Formula & Symmetry & Theory & Result \\
\hline
BaBiO3 & Imma & r2SCAN & Ba 5p PDOS per atom integrated over occupied states 5.9; barycentre of the filled part of the Ba 5p band referenced to the Fermi energy -12.34 eV; Bi 6s PDOS per atom integrated over occupied states 1.4; barycentre of the filled part of the Bi 6s band referenced to the Fermi energy -9.06 eV; Bi 6p PDOS per atom integrated over occupied states 1.2; barycentre of the filled part of the Bi 6p band referenced to the Fermi energy -5.07 eV \\
YNi$_2$RuGa$_4$ & R$\bar{3}$m & r2SCAN & Ga 4s PDOS per atom integrated over occupied states 1.1; barycentre of the filled part of the Ga 4s band referenced to the Fermi energy -7.18 eV; Ga 4p PDOS per atom integrated over occupied states 2.2; barycentre of the filled part of the Ga 4p band referenced to the Fermi energy -3.71 eV \\
C$_{15}$H$_7$F$_3$N$_2$OS & P$\bar{1}$ & r²SCAN+rVV10 & C 2p PDOS per atom integrated over occupied states 2.6; normalized first moment of the occupied C 2p projected density of states about the VBM -4.91 eV; H 1s PDOS per atom integrated over occupied states 0.7; normalized first moment of the occupied H 1s projected density of states about the VBM -5.62 eV; O 2p PDOS per atom integrated over occupied states 4.3; normalized first moment of the occupied O 2p projected density of states about the VBM -4.88 eV \\
Na$_2$PtBr$_5$ & Cmcm & r²SCAN+rVV10 & Pt 5d PDOS per atom integrated over occupied states 8.5; barycentre of the filled part of the Pt 5d band referenced to the Fermi energy -3.37 eV; Br 4p PDOS per atom integrated over occupied states 5.4; barycentre of the filled part of the Br 4p band referenced to the Fermi energy -2.86 eV \\
KCoO$_2$ & I$\bar{4}$2d & r²SCAN+U & K 3p PDOS per atom integrated over occupied states 6.0; normalized first moment of the occupied K 3p projected density of states about the VBM -12.83 eV; Co 3d PDOS per atom integrated over occupied states 6.8; normalized first moment of the occupied Co 3d projected density of states about the VBM -4.55 eV; O 2p PDOS per atom integrated over occupied states 5.2; normalized first moment of the occupied O 2p projected density of states about the VBM -2.69 eV \\
Li3AlSb2 & Ibam & r2SCAN & Al 3p PDOS per atom integrated over occupied states 2.1; Sb 5s PDOS per atom integrated over occupied states 1.6; normalized first moment of the occupied Sb 5s projected density of states about the VBM -8.88 eV; Sb 5p PDOS per atom integrated over occupied states 4.2; normalized first moment of the occupied Sb 5p projected density of states about the VBM -2.11 eV \\
Li3TlRh2O6 & C2/m & r2SCAN & O 2p PDOS per atom integrated over occupied states 5.0; normalized first moment of the occupied O 2p projected density of states about the VBM -3.85 eV \\
C14H19N3O3 & P21 & r²SCAN+rVV10 & N 2p PDOS per atom integrated over occupied states 3.9; normalized first moment of the occupied N 2p projected density of states about the VBM -5.42 eV \\
Ba$_2$Pd$_4$AlSn & P$\bar{3}$m1 & r2SCAN & Ba 5p PDOS per atom integrated over occupied states 6.0; barycentre of the filled part of the Ba 5p band referenced to the Fermi energy -13.84 eV; Pd 4d PDOS per atom integrated over occupied states 9.5; barycentre of the filled part of the Pd 4d band referenced to the Fermi energy -3.01 eV; Al 3p PDOS per atom integrated over occupied states 2.3; barycentre of the filled part of the Al 3p band referenced to the Fermi energy -2.51 eV \\
KCrGeS3 & P21/m & r2SCAN & Ge 4p PDOS per atom integrated over occupied states 2.2; S 3p PDOS per atom integrated over occupied states 4.7; normalized first moment of the occupied S 3p projected density of states about the VBM -3.46 eV \\
trigonal HgRbCsF6 & P3m1 & r2SCAN & F 2p PDOS per atom integrated over occupied states 5.6; normalized first moment of the occupied F 2p projected density of states about the VBM -1.67 eV \\
Zr2CS & R3m & r2SCAN & Zr 4d PDOS per atom integrated over occupied states 2.9; barycentre of the filled part of the Zr 4d band referenced to the Fermi energy -3.79 eV; C 2p PDOS per atom integrated over occupied states 3.3; barycentre of the filled part of the C 2p band referenced to the Fermi energy -3.69 eV; S 3p PDOS per atom integrated over occupied states 4.6; barycentre of the filled part of the S 3p band referenced to the Fermi energy -5.33 eV \\
LiLa$_3$B$_2$O$_8$ & P$\bar{3}$m1 & r2SCAN & La 5d PDOS per atom integrated over occupied states 1.1; normalized first moment of the occupied La 5d projected density of states about the VBM -2.39 eV; La 4f PDOS per atom integrated over occupied states 0.2; normalized first moment of the occupied La 4f projected density of states about the VBM -1.42 eV; B 2p PDOS per atom integrated over occupied states 0.9; normalized first moment of the occupied B 2p projected density of states about the VBM -4.23 eV \\
C$_{16}$H$_{24}$Cl$_4$N$_2$Pd & C2 & r²SCAN+rVV10 & N 2p PDOS per atom integrated over occupied states 3.9; normalized first moment of the occupied N 2p projected density of states about the VBM -7.95 eV; H 1s PDOS per atom integrated over occupied states 0.6; normalized first moment of the occupied H 1s projected density of states about the VBM -6.05 eV; Pd 4d PDOS per atom integrated over occupied states 8.8; normalized first moment of the occupied Pd 4d projected density of states about the VBM -1.41 eV \\
CaPd$_3$Si$_2$ & Imma & r2SCAN & Pd 4d PDOS per atom integrated over occupied states 9.4; barycentre of the filled part of the Pd 4d band referenced to the Fermi energy -4.04 eV; Si 3p PDOS per atom integrated over occupied states 3.0; barycentre of the filled part of the Si 3p band referenced to the Fermi energy -4.24 eV \\
La$_2$Rh$_2$Al & Cmce & r2SCAN & La 5d PDOS per atom integrated over occupied states 2.1; barycentre of the filled part of the La 5d band referenced to the Fermi energy -2.29 eV; La 4f PDOS per atom integrated over occupied states 0.2; barycentre of the filled part of the La 4f band referenced to the Fermi energy -2.03 eV; Rh 4d PDOS per atom integrated over occupied states 8.4; barycentre of the filled part of the Rh 4d band referenced to the Fermi energy -2.64 eV \\
CsLiCeS3 & P21/m & r²SCAN+rVV10 & Cs 5p PDOS per atom integrated over occupied states 6.0; normalized first moment of the occupied Cs 5p projected density of states about the VBM -7.31 eV; Ce 5d PDOS per atom integrated over occupied states 2.1; Ce 4f PDOS per atom integrated over occupied states 1.0; normalized first moment of the occupied Ce 4f projected density of states about the VBM -0.62 eV; S 3p PDOS per atom integrated over occupied states 4.8 \\
SrCa2LaCo & P4/mmm & r2SCAN & La 5d PDOS per atom integrated over occupied states 2.8; barycentre of the filled part of the La 5d band referenced to the Fermi energy -1.27 eV; La 4f PDOS per atom integrated over occupied states 0.2; barycentre of the filled part of the La 4f band referenced to the Fermi energy -0.89 eV; Co 3d PDOS per atom integrated over occupied states 8.1; barycentre of the filled part of the Co 3d band referenced to the Fermi energy -1.55 eV \\
Th$_2$Pt$_3$CuAl$_4$ & P$\bar{4}$m2 & r2SCAN & Cu 3d PDOS per atom integrated over occupied states 9.7; barycentre of the filled part of the Cu 3d band referenced to the Fermi energy -3.37 eV; Al 3p PDOS per atom integrated over occupied states 2.2; barycentre of the filled part of the Al 3p band referenced to the Fermi energy -3.09 eV \\
RbPdF$_4$ & C2/c & r2SCAN & Rb 4p PDOS per atom integrated over occupied states 6.0; normalized first moment of the occupied Rb 4p projected density of states about the VBM -8.89 eV; Pd 4d PDOS per atom integrated over occupied states 7.9; normalized first moment of the occupied Pd 4d projected density of states about the VBM -2.86 eV; F 2p PDOS per atom integrated over occupied states 5.6; normalized first moment of the occupied F 2p projected density of states about the VBM -3.72 eV \\
Y$_3$Mg$_2$Au$_3$Zn & Amm2 & r2SCAN & Y 4d PDOS per atom integrated over occupied states 2.3; barycentre of the filled part of the Y 4d band referenced to the Fermi energy -2.16 eV; Au 5d PDOS per atom integrated over occupied states 9.6; barycentre of the filled part of the Au 5d band referenced to the Fermi energy -5.18 eV; Zn 3d PDOS per atom integrated over occupied states 10; barycentre of the filled part of the Zn 3d band referenced to the Fermi energy -7.28 eV \\
K$_2$RuW$_3$O$_{12}$ & R$\bar{3}$m & r2SCAN & K 3p PDOS per atom integrated over occupied states 6.0; normalized first moment of the occupied K 3p projected density of states about the VBM -14.24 eV; Ru 4d PDOS per atom integrated over occupied states 5.7; normalized first moment of the occupied Ru 4d projected density of states about the VBM -4.16 eV; W 5d PDOS per atom integrated over occupied states 3.1; normalized first moment of the occupied W 5d projected density of states about the VBM -6.33 eV \\
C21H14N2OS & P-1 & r²SCAN+rVV10 & C 2p PDOS per atom integrated over occupied states 2.8; normalized first moment of the occupied C 2p projected density of states about the VBM -4.84 eV; H 1s PDOS per atom integrated over occupied states 0.7; normalized first moment of the occupied H 1s projected density of states about the VBM -5.87 eV; O 2p PDOS per atom integrated over occupied states 4.6; normalized first moment of the occupied O 2p projected density of states about the VBM -2.99 eV \\
Sc3Os2Al & P4/mmm & r2SCAN & Sc 3d PDOS per atom integrated over occupied states 1.9; barycentre of the filled part of the Sc 3d band referenced to the Fermi energy -1.91 eV; Os 5d PDOS per atom integrated over occupied states 7.2; barycentre of the filled part of the Os 5d band referenced to the Fermi energy -1.87 eV; Al 3p PDOS per atom integrated over occupied states 2.5; barycentre of the filled part of the Al 3p band referenced to the Fermi energy -2.20 eV \\